Calculated properties

With HSE06+SOC, we obtain for an In0.1875Al0.625Ga0.1875As/Ga0.3125Al0.6875As heterostructure (substrate: GaAs(001)) a conduction band offset of Ga0.3125Al0.6875As with respect to In0.1875Al0.625Ga0.1875As of 0.0216 eV, a valence band offset of In0.1875Al0.625Ga0.1875As with respect to Ga0.3125Al0.6875As of 0.101 eV, a calculated band gap E_g of In0.1875Al0.625Ga0.1875As of 1.83 eV and a calculated band gap E_g of Ga0.3125Al0.6875As of 1.95 eV.
With r²SCAN with HSE06 band edges, we obtain for C49-TiSi2 on SiGe(110) a Schottky barrier height for electrons of 0.583 eV and a Schottky barrier height for holes of 0.452 eV.
With r²SCAN with HSE06 band edges, we obtain for HfB2 on InGaAs2(001) (remark: this method failed a lab check: a barrier's change between two contacts on one III–V crystal; this method failed a lab check: a barrier's change between two nitrides or other such compounds on Si or Ge) a Schottky barrier height for electrons of -0.0525 eV and a Schottky barrier height for holes of 0.571 eV.
Calculations on Zn(0001)/CdTe(110) with r²SCAN+rVV10 yield a shortest film–substrate distance of 2.76 Å and an interfacial dipole shift of -0.166 eV.
With DFT (r2SCAN), we obtain for the (10-12) surface of MnFeGa [P63/mmc] a γ_surf of 1.6 J/m2.
With r²SCAN+rVV10, we obtain for ZrSi(001)/Cr2AlC(0001) a work of separation per unit area of 4.27 J/m2, a shortest film–substrate distance of 2.42 Å and a contact potential difference (CPD) of -1.10 eV.
With DFT (r2SCAN), we obtain for trigonal CaMg5Sb4 [P-3m1] a shear modulus of elasticity of 22 GPa and a Young's modulus E of 57 GPa.
With r²SCAN+rVV10, we obtain for YOF(0001)/AgCuS(001) a work of separation per unit area of 0.651 J/m2, a shortest film–substrate distance of 2.20 Å and an interfacial dipole shift of -0.878 eV.
With r²SCAN+rVV10, we obtain for ScSi(010)/Bi2O3(10-1) a shortest film–substrate distance of 1.89 Å and an interfacial dipole shift of -0.761 eV.
Calculations on Sr3V2O8(0001)/CaS(100) with r²SCAN+rVV10 yield a work of separation per unit area of 0.569 J/m2, a shortest film–substrate distance of 2.50 Å and an interfacial dipole shift of -1.85 eV.
With r²SCAN+rVV10, we obtain for Zr3Ge(100)/hexagonal CuAlO2(10-10) a shortest film–substrate distance of 2.12 Å and an interfacial dipole shift of -0.306 eV.
Calculations on Rb2O(100)/AlSb(110) with r²SCAN+rVV10 yield a work of separation per unit area of 0.330 J/m2, a shortest film–substrate distance of 3.60 Å and an interfacial dipole shift of -2.75 eV.
With r²SCAN+rVV10, we obtain for YGa2(10-11)/Cs2PtC2(10-10), fit 2 a shortest film–substrate distance of 3.62 Å and an interfacial dipole shift of 2.48 eV.
With DFT (r2SCAN), we obtain for orthorhombic Sr4OS3 [Pmn2_1] (partner: Ag(111), face: (0 1 0)) a r2SCAN work of adhesion to Ag(111) of 0.52 J/m2, a ratio of work of adhesion to work of cohesion for the interface with Ag(111) (DFT-r2SCAN) of 0.29 and a γ_int with Ag(111) (r2SCAN) of 0.82 J/m2.
With r²SCAN+rVV10, we obtain for Pnma BaI2(100) on Fm-3m MgS(100) a work of separation per unit area of 0.244 J/m2, a shortest film–substrate distance of 3.08 Å and an interfacial dipole shift of -0.262 eV.
Calculations on cubic LaAlO3(110) deposited on CdZnTe2(100) [zincblende (110)] with r²SCAN+rVV10 with HSE06 band edges yield a valence band offset of LaAlO3 with respect to CdZnTe2 of -3.00 eV and a conduction band offset of LaAlO3 with respect to CdZnTe2 of 0.341 eV.